Within DFT-HSE06, O-vacancy defect near the interface of an amorphous ZrO2 film on amorphous Al2O3 (site with 1 Al and 3 Zr neighbors in amorphous ZrO2, 0.6 Å away from interface 2) (remark: one site in one model; a metastable level; this method missed its lab check; includes rebonding) is found to have a vertical transition level relative to the a-ZrO2 valence band maximum, q = +1 → 0 of 4.68 eV, a relaxation energy after the vertical transition from charge +1 to 0 of 1.18 eV, a vertical transition level relative to the a-ZrO2 valence band maximum, q = 0 → +1 of 2.21 eV, a relaxation energy after the vertical transition from charge 0 to +1 of 1.29 eV and a mass-weighted displacement ΔQ between charge states +1 and 0 of 4.8 amu^½ Å.